{"compound": "TiVSn2O8", "space_group": "Immm", "method": "PBEsol+U", "electron effective mass [m_e]": 4.59}
{"compound": "Cd2BeSeTe2", "space_group": "Imm2", "method": "DFT-PBEsol", "electron effective mass [m_e]": 0.10}
{"compound": "Mg3Zn2Se5", "space_group": "C2/m", "method": "MS0", "electron effective mass [m_e]": 0.28}
{"compound": "GaB2N2P", "space_group": "I-4m2", "method": "DFT-r2SCAN", "remark": "doubtful", "electron effective mass [m_e]": 0.47}
{"compound": "ordered Sb2Te0.5Se2.5", "space_group": "Cm", "method": "r2SCAN+rVV10", "remark": "doubtful: the gap is so narrow that the bands may be inverted", "electron effective mass [m_e]": 0.42}
{"compound": "LaLuSi2O7", "space_group": "C2", "method": "DFT-r2SCAN", "electron effective mass [m_e]": 0.57}
{"compound": "RbZnSb", "space_group": "P63/mmc", "method": "DFT-HSE06", "electron effective mass [m_e]": 0.10}
{"compound": "ordered Sn0.5Ge0.1Si0.4", "space_group": "Imm2", "method": "HISS", "remark": "doubtful", "electron effective mass [m_e]": 0.25}
{"compound": "half-Heusler HfPtGe", "method": "DFT-HSE06", "electron effective mass [m_e]": 0.85}
{"compound": "Cu2HfSe3", "space_group": "P21/m", "method": "DFT-PBEsol", "remark": "doubtful: the gap is so narrow that the bands may be inverted", "electron effective mass [m_e]": 0.69}
{"compound": "Sr2ZnAsBi", "space_group": "P21/m", "method": "DFT-r2SCAN", "electron effective mass [m_e]": 0.09}
{"compound": "monocalcium gallate (CaGa2O4)", "space_group": "P21", "method": "r2SCAN+D4", "electron effective mass [m_e]": 0.38}
{"compound": "Li2BaAsP", "space_group": "I4mm", "method": "DFT-r2SCAN", "electron effective mass [m_e]": 0.41}
{"compound": "Ga2AlPAs2", "space_group": "I-4m2", "method": "DFT-r2SCAN", "remark": "doubtful", "electron effective mass [m_e]": 0.33}
{"compound": "Ba5V4O15", "space_group": "P-3m1", "method": "DFT-PBEsol", "electron effective mass [m_e]": 1.12}
{"compound": "MgZn4S4Te", "space_group": "P1", "method": "DFT-r2SCAN", "electron effective mass [m_e]": 0.19}
{"compound": "Ca2ZnO3", "space_group": "Cc", "method": "LMBJ", "electron effective mass [m_e]": 0.55}
{"compound": "Be3Zn3Te4Se2", "space_group": "P1", "method": "DFT-r2SCAN", "remark": "doubtful", "electron effective mass [m_e]": 0.33}
{"compound": "Sr2PCl", "space_group": "R-3m", "method": "GLLB-SC", "electron effective mass [m_e]": 0.50}
{"compound": "PbCd3Se2Te2", "space_group": "Cm", "method": "DFT-PBEsol", "electron effective mass [m_e]": 0.21}
{"compound": "HfRuTe", "space_group": "F-43m", "method": "DFT (LDA)", "remark": "doubtful: the gap is so narrow that the bands may be inverted", "electron effective mass [m_e]": 0.16}
{"compound": "RbYSTe", "space_group": "R3m", "method": "LAK", "electron effective mass [m_e]": 0.57}
{"compound": "Zn2AlPN4", "space_group": "I-4", "method": "DFT-PBEsol", "electron effective mass [m_e]": 0.35}
{"compound": "Cs3RbLi2P2", "space_group": "Pm", "method": "r2SCAN+SOC", "electron effective mass [m_e]": 0.25}
{"compound": "PoTeSe4", "space_group": "C2", "method": "r2SCAN+D3(BJ)", "electron effective mass [m_e]": 0.15}
{"compound": "Sr2ScNbO6", "space_group": "Fm-3m", "method": "vdW-DF2", "electron effective mass [m_e]": 0.67}
{"compound": "HgHfO3", "space_group": "R-3c", "method": "DFT-HSE06", "electron effective mass [m_e]": 0.38}
{"compound": "Cd4SSeTe2", "space_group": "I-42m", "method": "DFT-PBEsol", "electron effective mass [m_e]": 0.05}
{"compound": "HfTi2PtS8", "space_group": "C2/m", "method": "DFT-HSE06", "remark": "doubtful", "electron effective mass [m_e]": 0.44}
{"compound": "MgCd3S3Te", "space_group": "Pmn21", "method": "DFT-r2SCAN", "electron effective mass [m_e]": 0.18}
{"compound": "CsCd2GaSe4", "space_group": "I-42m", "method": "DFT-r2SCAN", "electron effective mass [m_e]": 0.09}
{"compound": "CsKPdBr4", "space_group": "I-4m2", "method": "AM05", "electron effective mass [m_e]": 1.17}